First-principles data

[DFT (LDA)] Ca5MgS6 (C2/m) (remark: doubtful: it includes the strain energy of another functional's geometry): formation enthalpy = -2.19 eV/atom
[DFT-PBEsol] Ag3TeSe2SF (Cm): formation enthalpy = -0.25 eV/atom
[DFT (LDA)] TiTa5NiPt (Pmm2): formation enthalpy = -0.31 eV/atom
[OFR2] CrFrSe2 (R-3m) (remark: doubtful: it includes the strain energy of another functional's geometry): formation enthalpy = -0.87 eV/atom
[DFT (LDA)] BiSc3Se6 (P21/m) (remark: doubtful: it includes the strain energy of another functional's geometry): formation enthalpy = -1.34 eV/atom
[DFT-r2SCAN] PbI2 (P3m1), sheet, 1 layer (remark: doubtful: it includes the strain energy of another functional's geometry): formation enthalpy = -0.91 eV/atom
[optB88-vdW] Ga4Ge2SeS (I-4): formation enthalpy = -0.36 eV/atom
[PET-MAD-S 1.6 (machine-learned potential)] AlGa3NPAs2 (Cm): formation enthalpy = -0.45 eV/atom
[DFT-HSE06] Mg4ZnIn5 (P4/mmm) (remark: doubtful: it includes the strain energy of another functional's geometry): formation enthalpy = -0.08 eV/atom
[PET-OMat-S (machine-learned potential)] ordered Mn3Si1.5Ge0.5 (R3m): formation enthalpy = -0.24 eV/atom
[DFT-r2SCAN] Ir5Cr (Amm2): formation enthalpy = -0.05 eV/atom
[DFT-r2SCAN] InAu5PdSb (Amm2): formation enthalpy = -0.09 eV/atom